First-principles data

LaScAl2O6 in P-3m1; HSE06; calculated lowest direct bandgap 5.272 eV; median optical transition energy 10.92 eV
orthorhombic NbIr₂Co in #38; LDA (remark: doubtful: it includes the strain energy of another functional's geometry); formation energy -0.49 eV atom⁻¹